Simulation summary

Formula & System & Theory & Remark & Surface stress along the cell's 5.09 Å edge (positive if tensile) [N/m] & Surface stress perpendicular to the cell's 5.09 Å edge (positive if tensile) [N/m] & Magnitude of the shear surface stress along the cell's 5.09 Å edge [N/m] \\
\hline
isolated HfO$_2$(010) slab of 4 cation layers cleaved from the bulk polar orthorhombic Pmn21 phase & indexed with a = 3.4 Å, b = 5.1 Å, c = 3.8 Å, no adsorbates & r2SCAN+rVV10 & not checked against measurements & 2.14 & 2.68 & 2.54 \\